DFT results

| formula | symmetry | system | method | result |
|---|---|---|---|---|
| Cs3SbTe4 | Pnma | - | r²SCAN+rVV10 | ρ_calc 4.56 g cm⁻³; decomposition energy (negative if stable) 7 meV atom⁻¹; atomization energy per atom 2.76 eV atom⁻¹ |
| tetragonal SnCaTe2 | P4/nmm | - | r²SCAN+rVV10 | ρ_calc 5.36 g cm⁻³; decomposition energy (negative if stable) 19 meV atom⁻¹; atomization energy per atom 3.76 eV atom⁻¹ |
| orthorhombic HgBaGeSe4 | Ama2 | - | r²SCAN+rVV10 | shear modulus G 15 GPa; Young's modulus of elasticity 39 GPa |
| tetragonal Ti3Se | I-4 | - | GGA-PBEsol | cell volume per atom 16 Å³/atom |
| tetragonal TmOBr | P4/nmm | temperature: 300 | r²SCAN+D4 | lattice thermal conductivity κ_L in the c direction at 300 K from the phonon BTE with the r2SCAN functional 0.68 W m⁻¹ K⁻¹ |
| monoclinic AlTiB2O6 | P2/c | - | r²SCAN+U | cell volume per atom 9 Å³/atom |
| orthorhombic lanthanum borate | Pnma | temperature: 300, grain: 20 | Boltzmann equation in PET-MAD, on a structure that the potential relaxed and DFT didn't | direction-averaged κ_L for 20 nm grains at 300 K from the phonon BTE with an MLIP 2.06 W m⁻¹ K⁻¹ |
| orthorhombic Sn2HfO6 | Pnnm | temperature: 300, grain: 20, mass of: Sn, mass: 178.5 | Boltzmann equation in PET-MAD, on a structure that the potential relaxed and DFT didn't, with Sn's mass set to 178.5 | proportion of lattice thermal conductivity due to intermode tunnelling at 300 K (Boltzmann transport, ML interatomic potential, modified mass for one element) 2.49 %; four-phonon scattering fraction for heat-carrying phonons at 300 K (BTE, MLIP, one element's mass changed) 3.6 %; phonon MFP at 50% κ_L accumulation at 300 K from the MLIP-based BTE with the atomic mass of one element modified 82.1 nm; lattice thermal conductivity along the a axis at 300 K from the Boltzmann transport equation using a machine learning interatomic potential, with the mass of one element altered 21.76 W m⁻¹ K⁻¹; κ_L along b at 300 K (BTE, MLIP, one element's mass modified) 26.73 W m⁻¹ K⁻¹; c-axis κ_L at 300 K (MLIP, phonon BTE, one element's mass modified) 40.37 W m⁻¹ K⁻¹ |
| cubic TcReV2 | Fm-3m | - | r2SCAN meta-GGA | cell volume per atom 14 Å³/atom |
| MgZrRhTl | F-43m | - | r2SCAN meta-GGA | calculated band gap 0.5 eV |
| Tm8SiP6 | Fm-3m | (100) surface | r2SCAN meta-GGA | surface energy σ 0.9 J m-2 |
| tetragonal AlZn4Sc2Li | P4/mmm | - | GGA-PBEsol | shear modulus G 42 GPa; Young's modulus of elasticity 108 GPa |